r²SCAN+D4 gives LiNO3·3H2O (No. 63) a magnetization M of 0.00 μB/atom.
PBE gives BaMoRe2As3 (No. 6) a magnetization M of 0.00 μB/atom.